* monoclinic HfO2 [P21/c], C on Hf's site, charge -4, C relaxed off the site, like an interstitial beside a vacancy: HSE06 distance from C to Hf (the 2nd nearest Hf among the neighbors of C and of its starting site) 2.21 Å, stretching force constant between C and Hf (the 2nd nearest Hf among the neighbors of C and of its starting site) 10.1 eV/Å², distance from C to O (the 3rd nearest O among the neighbors of C and of its starting site) 2.93 Å, stretching force constant between C and O (the 3rd nearest O among the neighbors of C and of its starting site) 1.8 eV/Å², distance from C to O (the 4th nearest O among the neighbors of C and of its starting site) 3.19 Å, stretching force constant between C and O (the 4th nearest O among the neighbors of C and of its starting site) -0.7 eV/Å²